First-principles data

Cd3 Pb1 Se1 Te3 (R3m) by PET-OMAD-S (machine-learned potential) -> bulk elastic modulus 38 GPa